First-principles data

diamond cubic Si (Fd-3m), defect pair of the C interstitial and substitutional As, charge 0, spin 1/2, about Cs symmetry, nucleus: Si with 4 Si at 2.35 to 2.36 Å, 3.32 Å from the atom with the most spin, mean of 2 alike | PBEsol on HSE06 geometries (remark: sensitive to the k-mesh; the isotropic part lacks core polarization) | isotropic ²⁹Si hyperfine parameter A_iso -21.6 MHz | anisotropic HF interaction constant b for ²⁹Si (defined by A∥ = a + 2b) -4.02 MHz